Calculated properties

YAB (yttrium aluminum borate), (11-23) surface plane, outermost layer O, subsurface 2 O, from the bulk band edges by hybrid DFT (HSE06) => VBM depth below vacuum 8.50 eV
weberite-type Gd3NbO7 (110) surface [C222_1, no. 20], outermost layer O, subsurface O, O and O, from the bulk band edges by DFT (r2SCAN) => VBM depth below vacuum 6.74 eV
2H-MoTe2 [P63/mmc], (0001) surface, ending in Te over Mo, from the bulk band edges by r2SCAN+rVV10 => VBM depth below vacuum 4.94 eV; vs experiment: ionisation energy 4.9 eV ((0001) face, photoemission)
monoclinic HgZn2Se3 (mercury zinc selenide) [Cc, no. 9], (33-1) surface plane, outermost layer Se, subsurface HgZn2Se2, from the bulk band edges by hybrid DFT (HSE06) => VBM depth below vacuum 6.05 eV
orthorhombic Sr2MgBiSb (strontium magnesium bismuth antimonide) [Cmc2_1, no. 36], (010) surface plane, outermost layer Sr, subsurface Sb, from the bulk band edges by hybrid DFT (HSE06) => VBM depth below vacuum 3.32 eV
orthorhombic MgCr2O4 (magnesium chromite) [Cmcm, no. 63], (001) surface plane, outermost layer O, subsurface Cr, from the bulk band edges by r2SCAN+U => VBM depth below vacuum 5.86 eV
CdAs2 [I4122], (110) surface, ending in half a plane of Cd over 2 As, from the bulk band edges by r2SCAN+rVV10 => VBM depth below vacuum 4.35 eV
orthorhombic Y3ScO6 (yttrium scandium oxide) [Cmc2_1, no. 36], (100) surface plane, outermost layer Y, subsurface 2 O, from the bulk band edges by hybrid DFT (HSE06) => VBM depth below vacuum 4.59 eV
stannite-type CCdTS (102) surface, outermost layer 2 S, subsurface Cu2CdSn, from the bulk band edges by DFT (r2SCAN) => VBM depth below vacuum 5.39 eV
monoclinic AgAs3O8 (110) surface [C2/m, no. 12], outermost layer half a plane of AgAs, subsurface 2 O, from the bulk band edges by DFT (r2SCAN) => VBM depth below vacuum 6.38 eV
orthorhombic CuScSnSeS2 (010) surface [Cmcm, no. 63], outermost layer Sn, subsurface 2 S, from the bulk band edges by hybrid DFT (HSE06) => VBM depth below vacuum 4.77 eV
TlTmTe2 [R-3m], (0001) surface, ending in half a plane of Tl over Te, from the bulk band edges by r2SCAN+rVV10 (remark: 4f levels left out) => VBM depth below vacuum 3.24 eV
orthorhombic Co2(TeO3)F2 (010) surface [Pnma, no. 62], outermost layer F, subsurface Co, from the bulk band edges by r2SCAN+U => VBM depth below vacuum 6.65 eV
57R-SiC [R3m], (01-12) surface, ending in SiC (out of Si3C3) over SiC (out of Si4C4), half a plane of Si4C4, Si4C4, Si3C3 (out of Si4C4) and Si3C3, from the bulk band edges by DFT (r2SCAN) => VBM depth below vacuum 6.14 eV; vs experiment: SiC (phase not stated): ionisation energy 6.46 eV (p-type; sum of electron affinity and band gap)
monoclinic SrCoF5 (strontium cobalt fluoride) [C2/c, no. 15], (110) surface plane, outermost layer F, subsurface F and Sr, from the bulk band edges by r2SCAN+U => VBM depth below vacuum 8.60 eV
cubic barium fluoride (111) surface [Fm-3m, no. 225], outermost layer F, subsurface Ba, from the bulk band edges by hybrid DFT (HSE06) => VBM depth below vacuum 8.93 eV
rhombohedral Rb2SrCr2O8 (rubidium strontium chromium oxide) [R-3m, no. 166], (01-18) surface plane, outermost layer 2 O, subsurface RbO, from the bulk band edges by hybrid DFT (HSE06) => VBM depth below vacuum 7.30 eV
columbite-type magnesium metavanadate (110) surface, outermost layer O, subsurface O and V, from the bulk band edges by hybrid DFT (HSE06) => VBM depth below vacuum 9.37 eV
monoclinic SrCa(O2)2 (20-1) surface [C2/m, no. 12], outermost layer O, subsurface Ca, from the bulk band edges by hybrid DFT (HSE06) => VBM depth below vacuum 5.46 eV
BiGaTeO6 [P312], (10-10) surface, ending in Ga over 2 O, from the bulk band edges by hybrid DFT (HSE06) => VBM depth below vacuum 7.17 eV
cubic Ba2HoRuO6 (barium holmium ruthenium oxide) [Fm-3m, no. 225], (111) surface plane, outermost layer half a plane of Ho, subsurface BaO3, from the bulk band edges by DFT (r2SCAN) (remark: 4f levels left out) => VBM depth below vacuum 2.47 eV
rhombohedral IrF3 (iridium trifluoride) [R-3c, no. 167], (10-11) surface plane, outermost layer half a plane of Ir, subsurface F, from the bulk band edges by DFT (r2SCAN) => VBM depth below vacuum 7.22 eV
tetragonal perovskite BTO (110) surface, outermost layer half a plane of O, subsurface BaTiO, from the bulk band edges by hybrid DFT (HSE06) => VBM depth below vacuum 6.74 eV
monoclinic LiYW2O8 (lithium yttrium tungstate) [P2/c, no. 13], (100) surface plane, outermost layer O, subsurface half a plane of Li and O, from the bulk band edges by hybrid DFT (HSE06) => VBM depth below vacuum 8.33 eV